First-principles data

r2SCAN ΔSCF on r2SCAN+rVV10 geometries gives a Zn atom (bonded to 2 C, and to 2 Al of the surface) of intact adsorbed ZnEt2 on bare Al(111) slab (at a coverage of 0.91/nm²) (remark: not checked against measurements; at best metastable, as a reacted form is lower) a core-level Zn 2p3/2 binding-energy shift (relative to Zn bonded to 2 C in gaseous ZnEt2, after adding the adsorbate-free surface's work function) of -3.07 eV, an initial-state part of the Zn 2p3/2 shift (relative to Zn bonded to 2 C in gaseous ZnEt2, after adding the adsorbate-free surface's work function) of 0.40 eV and a final-state (screening) part of the Zn 2p3/2 shift (relative to Zn bonded to 2 C in gaseous ZnEt2, after adding the adsorbate-free surface's work function) of -3.47 eV. r2SCAN gives F-43m SiGe with [Sn_Si] = 1.5×10²¹ cm⁻³ (6.25% of Si sites) (ordered alloy, periodically repeated neutral dopants, lattice constants fixed at the undoped r2SCAN values) (remark: not checked against measurements) an average linear lattice strain if the cell were allowed to relax of 0.608 %, a linear lattice strain per unit dopant concentration of 4.15 Å³ and a calculated ΔEg from dopant-induced strain only of 0.028 eV. optB88-vdW//rev-vdW-DF2 gives H2O on a C54 TiSi2(131) surface terminated by both Si and Ti atoms (indexed with a < b < c) (remark: the same calculation in rev-vdW-DF2 missed its lab check) an E_ads (negative if bound) of -1.13 eV. r2SCAN gives N on O's site in amorphous InGaZnO4 of low density (5.24 g/cm³) (at an O site originally bonded to Zn at 2.00 Å, In at 2.04 Å, In at 2.05 Å, Fermi level at the conduction band minimum, against ½N2 and ½O2) (remark: a learned potential made the glass; not checked against measurements, and a related check on crystals missed; a single hole may be bound too weakly; one site in one model) an E^f (q = 0) of 4.42 eV. ωB97X-D3(BJ) predicts that the transition state of the gas-phase ligand exchange Rh(C2H4)2(acac) + AlH3 → RhH(C2H4)2 + AlH2(acac) (singlet path, step 2 of 2; acac: acetylacetonate) has a Rh–O distance (bond broken in the reaction) of 2.42 Å, a Rh-O MBO (bond broken on reaction) of 0.20, an Al–H distance (bond broken in the reaction) of 1.77 Å, an Al-H MBO (bond broken on reaction) of 0.48, a Rh-H bond distance (bond that forms during the reaction) of 1.67 Å and a Mayer bond order of the Rh–H bond formed in the reaction of 0.47. BEEF-vdW on rescaled rev-vdW-DF2 geometries gives I_Mo defect at a depth of 4.6 Å in Mo/Si-terminated tetragonal MoSi2(110) (remark: the same calculation in rev-vdW-DF2 missed its lab check on pure metals) a formation energy of substitutional I on the Mo site relative to HI(g) − 1/2 H2(g) and Mo(s) of 8.28 eV. PBEsol on r2SCAN geometries gives Cu replacing Al in cubic ruthenium aluminide (RuAl) (space group Pm-3m, no. 221) (remark: not checked against measurements) a solution energy of Cu relative to bulk Cu and bulk Al of 2.26 eV. r2SCAN predicts that a freestanding 0.41 nm (110) film of cubic iridium (Ir) (space group Fm-3m, no. 225) (thickness of 3 atomic planes) has a relaxed interlayer distance between layers 1 and 2 from the top of 1.247 Å and a relaxed interlayer distance between layers 2 and 3 from the top of 1.247 Å.